Computed values

N hopping along Si⁰-Si³⁺-O at a Si(001)/SiO2 interface, model B (entry 5: Si-Si 2.34 Å, Si-O-Si 137°) at -1.2% strain / PET-MAD (a learned potential) / energy change in the hop 6.31 eV / migration barrier 6.41 eV
a Σ7(123) grain boundary in Rh with H in hole 1 and S in hole 3 and H for its roomy atom and P for its tight atom / PET-MAD (a learned potential) / segregation energy per defect -0.925 eV / excess volume 1.38 Å
B hopping along Si³⁺-O-Si³⁺ at a Si(110)/SiO2 interface, model E (across 21: Si-O-Si 139°) / PET-MAD (a learned potential) / formation energy relative to the atom in crystalline Si 2.50 eV / energy change in the hop 0.124 eV
a (10-14) grain boundary in Ru / LDA (CP2K, unrelaxed, basis: double-ζ polarised) / specific resistance 0.5927 fΩ m²
Ga substituting for Si in plane 5 (site 1, 4 Si neighbors) at the a-Ti0.50Si0.50/Si interface, sample 3 / r2SCAN (VASP, relaxed) / segregation energy from the bulk -0.73 eV / shift of the electron barrier 0.912 eV / volume added by the dopant 0.994 Å³
oxygen on the Ir(111)-supported Pt monolayer following 100 L O2 exposure at 300 K / kinetic Monte Carlo on BEEF-vdW (VASP) / oxygen coverage 0.00 ML
substitutional As on Si site 1 (1 Ti, 1 Ge and 3 Si neighbors) in the amorphous Ti0.50(Si,Ge)0.50 contact layer on Si0.5Ge0.5 (sample 12) / PET-MAD (a learned potential, unrelaxed) / segregation energy from the bulk -0.309 eV
tin incorporated interstitially in an amorphous Ti0.50Si0.50 film contacting Si (site 2 of sample 4, with 1 titanium and 6 silicon neighbors) / r2SCAN (VASP, relaxed, spin orbit: False) / segregation energy from the bulk 0.195 eV / shift of the electron barrier 0.202 eV / volume added by the dopant 25.9 Å³
In for Si in plane 4 (site 4, with 4 Si as neighbours) at a contact of amorphous Ti0.50Si0.50 on Si, sample 1 / r2SCAN (VASP, relaxed, spin orbit: False) / segregation energy from the bulk -0.684 eV / shift of the electron barrier 0.528 eV / volume added by the dopant 6.46 Å³
As substituting for Si in plane 3 (site 1, 4 Si neighbors) at the a-Ti0.50Si0.50/Si interface, sample 14 / a tunnelling model on r2SCAN (VASP, relaxed) / log10 of the contact resistivity in Ω cm² -9.35
Si hop via Si0–Si2+–O at the (001) Si/SiO2 interface (model B, strain ε = +7.0%, entry 46, d_Si–Si = 2.34 Å, θ_Si–O–Si = 150°) / HSE06 hybrid DFT / formation energy relative to the atom in crystalline Si 3.09 eV / energy change in the hop 0.189 eV
S-doped Co Σ27(115) grain boundary (interstitial site 1) / PET-OMATPES (a learned potential) / segregation energy per defect -1.10 eV / boundary energy 0.107 J/m² / excess volume 0.877 Å